DFT results

Al-doped 4H-SiC (N_Al = 10^20.7 cm⁻³, T_growth = 2200 °C, anion share = 1) by our DFT code (r2SCAN) (remark: in holes, at the solubility limit) -> log10 of the doping limit per cm³ 20.65
CsLiY2O4 [P63/mmc] by r2SCAN -> formation energy -2.96 eV/atom
+1%-strained F–Si(O)–NH–Si–CH3 dimer configuration by r2SCAN ΔSCF with a full core hole -> O 1s shift -0.93 eV, Si 2p shift of the left atom 2.12 eV, Si 2p shift of the right atom 0.86 eV
LaLu7Ir8 [P4/mmm], (001) face by r2SCAN -> work function 1.90 eV
Ca2H2S3 [R-3m] by r2SCAN -> magnetic moment 0.00 μB/atom
GaN, doped with 10^19 cm⁻³ Mg, grown at 1200 °C with anion share 1 by VASP (PBEsol with hybrid band edges) -> acceptor level 0.529 eV
CaHPO4 [C2] by r2SCAN -> density 2.95 g/cm³, energy above competing phases 25 meV/atom, cohesive energy 5.30 eV/atom [experiment: CaHPO4 (monetite, triclinic, P-1): density 2.89 g/cm³ (single crystal, 298 K, calculated from X-ray cell)]
BaRh2Ge2 [I4/mmm], (001) face by r2SCAN -> surface energy 0.78 J/m2
ThAu2 [P6/mmm], (10-11) surface by r2SCAN+rVV10 -> work function 3.63 eV
stannic chloride [P21/c] by DD-r2SCANH with spin-orbit coupling -> calculated band gap 4.44 eV
chalcopyrite CuBSe2 by r2SCAN -> density 5.71 g/cm³, cohesive energy 3.97 eV/atom
Be9Te6Se2Br2 [Cmm2] by r2SCAN+rVV10 -> volume 21.6 Å³/atom